DFT results

We ran r2SCAN+DMFT at 600 K with a fixed double counting, paramagnetic on TiMn2GaC2 (P63/mmc) (double counting: fixed, bands: r2scan, kelvin: 600) and found that its DMFT bandgap E$_g$ in the PM phase is 0.0 eV, its largest long-lived local moment along one axis in paramagnetic DMFT is 1.26 μB and its largest single-axis instantaneous local moment from dynamical mean-field theory is 2.25 μB.